{"formula": "monoclinic HfO2", "sg": "P21/c", "case": "Sc on Hf's site next to interstitial H, net spin 1 μB at charge +1 and 0 μB at charge 0", "xc": "HSE06", "remark": "such energies were too low in their lab check", "vertical optical emission energy, conduction band to defect, charge +1 before capture [eV]": 4.11}